Calculated properties

| compound | symmetry | system | functional | remark | result |
|---|---|---|---|---|---|
| neutral Na atom interacting with a neutral Au atom in vacuum | - | lowest-energy electronic solution found, vs. two non-interacting atoms | scalar-relativistic CCSD(T) | not checked against measurements | interatomic potential at 1.1 Å 69.27 eV; interatomic potential at 1.2 Å 44.64 eV; interatomic potential at 1.4 Å 18.04 eV; interatomic potential at 1.5 Å 11.19 eV; interatomic potential at 1.6 Å 6.638 eV; interatomic potential at 1.8 Å 1.491 eV |
| the gas-phase dissociative electron attachment e⁻ + AlF3(C2H4) → AlF2(C2H4) + F⁻ | - | - | PBE0-D3(BJ)//ωB97X-D3(BJ) | not checked against measurements | thermodynamic threshold (T = 0 K) 2.70 eV |
| aqueous Hf(OH)3-OHf(OH)3 + F⁻ reaction (Hf–O cleavage, HfO2 cluster model) | - | no further explicit waters, etchant at 1 mol/L, an alternative to the lowest path found, a path on which the metal first binds the new group | ωB97M-V/C-PCM//B3LYP-D4 | this method missed its lab check; the metal has fewer neighbors than in many solids, so may react far more easily than its film; the metal may hold too few waters; with so few waters the separated reactants lie too high, so the etchant seems too reactive; ωB97M-V's barriers on metals are below measured ones; forms with a further bridge, which can be much lower, were left out | Gibbs free energy barrier at 25 °C (largest rise from the reactants or any preceding minimum) 135.0 kJ/mol |
| neutral He atom interacting with a neutral Ni atom in vacuum | - | lowest-energy electronic solution found, vs. two non-interacting atoms | scalar-relativistic CCSD(T) | not checked against measurements | interatomic potential at 1.4 Å 1.180 eV; interatomic potential at 1.5 Å 0.999 eV; interatomic potential at 1.6 Å 0.756 eV; interatomic potential at 2.4 Å 0.239 eV; interatomic potential at 2.6 Å 0.154 eV; interatomic potential at 2.8 Å 0.088 eV |
| Au (single atom) / free-standing pristine 1L 1T-PtSe2 | - | - | RPBE on r2SCAN+rVV10 geometries | not checked against measurements | penetration barrier through the sheet from the landing site 2.70 eV |
| dizirconium silicide | #140 | Zr_i defect | LAK + defect scattering theory | not checked against measurements | Δρ0,avg/c in the dilute limit 57.6 μΩ cm per at.% |
| diamond (carbon) | - | Ru_C defect, neutral defects at 1e20 cm⁻³ | r2SCAN + T-matrix and Boltzmann transport | this method missed its lab check | avg. phonon-defect scattering rate (ΔIFC only, f = 4 THz) 0.13 ns⁻¹; avg. phonon-defect scattering rate (ΔIFC only, f = 6 THz) 0.70 ns⁻¹; avg. phonon-defect scattering rate (ΔIFC only, f = 8 THz) 2.5 ns⁻¹; avg. phonon-defect scattering rate (ΔIFC only, f = 12 THz) 27 ns⁻¹; avg. phonon-defect scattering rate (ΔIFC only, f = 16 THz) 170 ns⁻¹; avg. phonon-defect scattering rate (ΔIFC only, f = 24 THz) 94 ns⁻¹ |
| the gas-phase dissociation Co(NO)⁻ → Co + NO⁻ | - | - | ωB97M-V//ωB97X-D3(BJ) | not checked against measurements; the double hybrid and the other functionals disagree; spin-contaminated | energy of dissociation at 0 K 2.47 eV |